First-principles data

CaCu₂Ga₄Y (Amm2) by HSE06 hybrid DFT → density of states within about 0.2 eV of the Fermi energy 0.224 states/eV per atom
BaGe₃Pd, (100) thin film, about 9 Å thick, with Rh for the outermost Pd by GGA-PBEsol → density of states within about 0.2 eV of the Fermi energy 0.621 states/eV per atom
InMgNi (Pnma), (010) slab, 8.6 Å film by rev-vdW-DF2 → density of states within about 0.2 eV of the Fermi energy 0.551 states/eV per atom
Zr2TiGa2 (P4/mbm), (100) surface, 10.5 Å film by r2SCAN+D3(BJ)-ATM → density of states within about 0.2 eV of the Fermi energy 0.609 states/eV per atom, spin polarisation near the Fermi level 15.02 %, maximum spin magnetic moment on a single atom 1.267 μB
AlNaSi (P4/nmm) by GGA-PBEsol → density of states within about 0.2 eV of the Fermi energy 0.145 states/eV per atom
CoGePr (P4/nmm), (100) slab, 4.1 Å film by GGA-PBEsol → density of states within about 0.2 eV of the Fermi energy 2.621 states/eV per atom, maximum spin magnetic moment on a single atom 1.952 μB
CSi₃Sn₂ (Cm) by HSE06 hybrid DFT → density of states within about 0.2 eV of the Fermi energy 0.018 states/eV per atom
Ir₂Mg₆Rh, (0001) thin film, about 8 Å thick (on the ordered crystal's own axes), with In for the outermost Mg by HSE06 hybrid DFT → density of states within about 0.2 eV of the Fermi energy 0.203 states/eV per atom
B₄CrW₃ (Imm2), (100) slab, 4.6 Å film by GGA-PBEsol → density of states within about 0.2 eV of the Fermi energy 0.666 states/eV per atom, spin polarisation near the Fermi level 1.28 %, maximum spin magnetic moment on a single atom 1.004 μB
CaNiRuSi₂ (I-4m2) by BLYP → density of states within about 0.2 eV of the Fermi energy 0.377 states/eV per atom
AuCaSrZn (Amm2), (010) slab, 6.5 Å film by GGA-PBEsol → density of states within about 0.2 eV of the Fermi energy 0.734 states/eV per atom
Ru2NiCu5 (P3m1) by HSE06 hybrid DFT → density of states within about 0.2 eV of the Fermi energy 0.510 states/eV per atom
AuIrTi, (100) thin film, about 13 Å thick (on the ordered crystal's own axes) by DFT-LDA → density of states within about 0.2 eV of the Fermi energy 0.839 states/eV per atom
NTiV₂ (P4/nmm), (100) slab, 4.5 Å film by r2SCAN meta-GGA → density of states within about 0.2 eV of the Fermi energy 0.839 states/eV per atom
Al₃Ni₂Pd (P4/mmm), (110) slab, 4.1 Å film by HSE06 hybrid DFT → density of states within about 0.2 eV of the Fermi energy 0.409 states/eV per atom
Co₈N (Fm-3m), (111) slab, 4.1 Å film by GGA-PBEsol → density of states within about 0.2 eV of the Fermi energy 0.951 states/eV per atom, maximum spin magnetic moment on a single atom 1.932 μB
B₄Mn₂Ta (Immm), (010) slab, 6.2 Å film by GGA-PBEsol → density of states within about 0.2 eV of the Fermi energy 0.496 states/eV per atom, spin polarisation near the Fermi level -0.87 %, maximum spin magnetic moment on a single atom 2.428 μB
AuPd₃Sn (C2/c), (001) slab, 4.6 Å film by r2SCAN+SOC → density of states within about 0.2 eV of the Fermi energy 0.375 states/eV per atom
Ta2NbGa2 (P4/mbm), (100) surface, 3.4 Å film by HSE06 hybrid DFT → density of states within about 0.2 eV of the Fermi energy 0.736 states/eV per atom
Al₈Au (I4/mmm), (100) slab, 8.5 Å film by DFT-LDA (remark: doubtful) → density of states within about 0.2 eV of the Fermi energy 0.401 states/eV per atom
Hf₂NiZr (P4/mmm), (110) slab, 6.7 Å film by HSE12 → density of states within about 0.2 eV of the Fermi energy 0.691 states/eV per atom
Pd₂Sn₃Sr₃ (C2/m) by HSE12s → density of states within about 0.2 eV of the Fermi energy 0.419 states/eV per atom
LaNiP₂Sc (P6₃mc), (10-10) slab, 6.9 Å film by HSE06 hybrid DFT → density of states within about 0.2 eV of the Fermi energy 0.440 states/eV per atom
TiTaMnIr, (110) film, about 9 Å thick by DFT-LDA → density of states within about 0.2 eV of the Fermi energy 0.694 states/eV per atom
IrZr (Cmcm), (001) slab, 6.5 Å film by r2SCAN meta-GGA → density of states within about 0.2 eV of the Fermi energy 0.588 states/eV per atom
CuGaSi₂Sr (I-4m2), (100) slab, 4.3 Å film by r2SCAN meta-GGA (remark: doubtful) → density of states within about 0.2 eV of the Fermi energy 0.619 states/eV per atom
PdCu4Zn5 (P4/mmm) by GGA-PBEsol → density of states within about 0.2 eV of the Fermi energy 0.291 states/eV per atom, G_VRH 35.09 GPa, VRH-averaged elastic modulus E 97.29 GPa, elastic stiffness constant C11 150.9 GPa, elastic stiffness constant C12 135.4 GPa, elastic stiffness constant C13 140.4 GPa
C₂CaRu₂ (I4/mmm), (100) slab, 7.5 Å film by HSE06 hybrid DFT → density of states within about 0.2 eV of the Fermi energy 0.177 states/eV per atom
Y2RhSn (P21/m), (100) surface, 5.8 Å film by HISS → density of states within about 0.2 eV of the Fermi energy 0.584 states/eV per atom
AlFeMnNb (F-43m), (110) slab, 10.4 Å film by GGA-PBEsol → density of states within about 0.2 eV of the Fermi energy 0.893 states/eV per atom, spin polarisation near the Fermi level -37.46 %, maximum spin magnetic moment on a single atom 2.765 μB
AgCuGa₄ (P4/mmm), (101) slab, 10.2 Å film by r2SCAN meta-GGA → density of states within about 0.2 eV of the Fermi energy 0.337 states/eV per atom
GeNi₃Si, (11-20) thin film, about 8 Å thick (on the ordered crystal's own axes), with V for the outermost Ge by GGA-PBEsol → density of states within about 0.2 eV of the Fermi energy 0.820 states/eV per atom, spin polarisation near the Fermi level 24.31 %, maximum spin magnetic moment on a single atom 1.126 μB